First-principles data

1. Ba2H3Br (P-3m1), (0001) surface: r²SCAN E_surf 0.42 J/m²
2. cubic perovskite BaMoO3, (211) face: r²SCAN E_surf 1.37 J/m²
3. Pa3Ge (Pm-3m), (211) surface: r²SCAN E_surf 1.68 J/m²
4. SrY2Te4 (P2/m), (011) face: r2SCAN+rVV10 E_surf 0.58 J/m²
5. CON6 (carbonyl diazide) (Pnma), (113) face: r2SCAN+rVV10 E_surf 0.14 J/m²
6. Zr2NiAl3 (R-3m), (12-32) face, no spin: GGA-PBEsol E_surf 2.08 J/m²
7. Rb4As2S5 (Cc), (110) face: r²SCAN E_surf 0.19 J/m²
8. MnNi3 (I4/mmm), (112) surface: r²SCAN E_surf 2.35 J/m²
9. Sc3Au4Zn2 (I4/mmm), (116) face: r²SCAN E_surf 1.37 J/m²
10. chalcopyrite MgSnAs2 (I-42d), (103) face: r²SCAN E_surf 0.73 J/m²
11. Li2Pd (P6/mmm), (11-21) surface: r²SCAN E_surf 0.79 J/m²
12. YNi4Ga6 (P-6m2), (21-30) surface, no spin: r²SCAN E_surf 1.43 J/m²
13. CoIn2 (Fddd), (010) surface, no spin: GGA-PBEsol E_surf 1.08 J/m²
14. LaPt2Si (Cmcm), (150) face: r²SCAN E_surf 1.16 J/m²
15. TlBiSe2 (thallium bismuth selenide) (R-3m), (0001) face: r2SCAN+rVV10 E_surf 0.34 J/m²
16. spinel CdIn2O4 (Fd-3m), (311) surface: r2SCAN+rVV10 (remark: may be polar) E_surf 1.54 J/m²
17. RbLiMoO4 (rubidium lithium molybdate) (Cc), (010) face: r²SCAN E_surf 0.39 J/m²
18. Ba3Cr2MoO9 (P63/mmc), (11-20) face: r²SCAN E_surf 1.16 J/m²
19. Fe3Rh (P4/mmm), (100) face: r²SCAN E_surf 2.64 J/m²
20. CaTeO3 (P21), (001) surface: r²SCAN E_surf 0.36 J/m²
21. Nb4V2Si5 (Ibam), (001) surface: r²SCAN E_surf 2.26 J/m²
22. Cs2NaYCl6 (Fm-3m), (210) surface: r2SCAN+rVV10 E_surf 0.34 J/m²
23. Ti4Cr2Ge5 (Ibam), (120) surface: r²SCAN E_surf 1.75 J/m²
24. half-Heusler ScNiBi, (331) face, no spin: r²SCAN (remark: may be polar) E_surf 1.44 J/m²